DFT results

With r2SCAN, we obtain for I incorporated on the Te sublattice in Y4As3Te [Pmmm] (1 in 4) (remark: doubtful) a substitution energy E_sub of 1.27 eV.

With r2SCAN, we obtain for a neutral vacant Sn site in Sn2Ge3 [I4_1] (30-atom cell, Sn-rich) a defect formation enthalpy ΔH_f of 2.38 eV.

Calculations on Hg incorporated on the Ga sublattice in Mn3GaC [R-3m] (1 in 7) with r2SCAN yield a length of lattice vector a of 5.639 Å, a c of 6.906 Å, a mean distance between the dopant and its 12 nearest neighbours of 2.876 Å and a volumetric strain based on volume per atom of 1.168 %.

Calculations on a (110)-oriented CuGaGe surface [F-43m] (10.2 Å film) with PBEsol yield a DOS near E_F (about ±0.2 eV) of 0.418 states/eV per atom.

With r2SCAN, we obtain for a (11-20)-oriented Ta2RuCoSi2 surface [R-3m] (5.9 Å film) a DOS near E_F (about ±0.2 eV) of 0.777 states/eV per atom.

Calculations on a neutral vacant Cl site in Rb2ZrClBr5 [I4mm] (36-atom cell) with MS0 (remark: doubtful) yield a net magnetic moment of the simulation cell (spin only) of 0.500 μB and a max. atomic spin moment m_s of 0.488 μB.

With HSE06, we obtain for a (100)-oriented MnCoSn4 surface [I422] (6.4 Å film) (remark: doubtful: it includes the strain energy of another functional's geometry) a specific surface energy of 0.84 J m-2.

Calculations on a neutral Si vacancy (site 1 of 3) in Mg3GeSi4N8 [C2] (32-atom cell) with r²SCANh yield a calculated largest energy gap near the Fermi level of 1.085 eV and a calculated occupied-unoccupied gap of 1.085 eV.

With r2SCAN, we obtain for Pd substituting for Ru in SrRu2P2 [I4/mmm] (1 in 10) a DOS near E_F (about ±0.4 eV) of 0.312 states/eV per atom.

With r²SCAN+D3(BJ)-ATM, we obtain for Sn incorporated on the P sublattice (site 3 of 4) in In2NP [P3m1] (8.33% Sn) a calculated occupied-unoccupied gap of 0.000 eV.

With vdW-DF-C09, we obtain for Ni substituting for In in AuIn2 [Fm-3m] (1 in 16) (remark: doubtful: it includes the strain energy of another functional's geometry) a substitution energy E_sub of 1.73 eV.

With HSE06, we obtain for Mn2Pd3AgAu5 [Cm] a calculated bandgap energy of 0.00 eV.

Calculations on K2Mg2Si2O7 [P-31m] with MACE-MPA-0 (machine-learned potential) yield a V/N of 11.8 Å³/atom.

With PBEsol, we obtain for a (110)-oriented CoPtNi2 surface [P4mm] (7.4 Å film) an avg. NN distance r_NN of 2.399 Å, a film thickness t from the outermost nuclear positions of 5.663 Å and a minimum interatomic distance of 2.309 Å.

Calculations on V2Zn3HgGa2 [Fmmm] with PET-OMat-S (machine-learned potential) yield an E_form of 0.00 eV per atom.

Calculations on a neutral vacant Zn site (site 1 of 2) in Zn3GeSb4 [I-42m] (32-atom cell, from the pure elements) with r²SCAN+SOC (remark: doubtful: it includes the strain energy of another functional's geometry) yield a defect formation enthalpy ΔH_f of 1.61 eV.